Q: What does HSE06 on r2SCAN geometries give for an O atom (bonded to 2 In and 1 Ga; 3.14 Å from the defect) at interstitial H (charge -1; as H on metal; nearest metals In at 1.9 Å, In at 2.2 Å, Ga at 2.6 Å, Ga at 2.6 Å and Zn at 2.8 Å) in amorphous InGaZnO4 (remark: such values missed their lab check; a learned potential made the glass; usually not the lowest form at this charge)?
A: The ¹⁷O QCC (C_Q) is 5.73 MHz.